Calculated properties

tetragonal Al4PAs3 (I-42m), neutral aluminum-on-phosphorus antisite defect (AlP), 64-atom cell, from the pure elements
functional: r2SCAN+rVV10
energy of formation: 4.63 eV

LuScHfO5 (Cmc21), neutral Hf-on-Sc antisite, 32-atom cell, from the pure elements
functional: SevenNet-0+D3(BJ) (machine-learned potential)
energy of formation: 0.73 eV